Computed values

Task: estimate the r²SCAN+rVV10 with HSE06 band edges result for Au(001) on top of C(001) (diamond structure).
Answer: electron barrier 4.24 eV